An In atom (bonded to 4 O; to 5 O without the defect; 3.88 Å from the defect) at an O vacancy (charge +2; the missing O was bonded to 1 In and 2 Ga; nearest metals Ga at 1.9 Å, Ga at 2.0 Å, In at 2.6 Å, In at 3.0 Å and Zn at 3.5 Å) in amorphous InGaZnO4 of low density (5.24 g/cm³) was studied in DFT (r2SCAN) (remark: not checked against measurements; a learned potential made the glass; without the cell's charged background, about 0.2 eV higher per unit of positive charge; with the core hole its sign may differ), where its initial-state In 1s binding-energy shift (relative to its element's mean in the defect-free film) equals 0.63 eV and its initial-state In 1s binding-energy shift (relative to the same atom without the defect) equals 0.42 eV.